Calculations on monoclinic CdAl<sub>4</sub>SbAs<sub>3</sub>Se (No. 6) with DFT-HSE06 yield a d<sub>min</sub>(Cd–first shell) of 2.597 Å and a distance from cadmium to the furthest atom in its first coordination sphere of 2.746 Å. Calculations on triclinic CuAg<sub>3</sub>Cd<sub>2</sub>Ge<sub>2</sub>S<sub>2</sub>Te<sub>6</sub> (No. 1) (at 8 GPa) with DFT-HSE06 (remark: doubtful: two programs disagree under PBEsol) yield a d<sub>min</sub>(Cd–first shell) of 2.620 Å. With HSE06+D3, we obtain for monoclinic C<sub>2</sub>H<sub>6</sub>Cd (No. 14) a d<sub>min</sub>(Cd–first shell) of 2.131 Å and a distance from cadmium to the furthest atom in its first coordination sphere of 2.135 Å.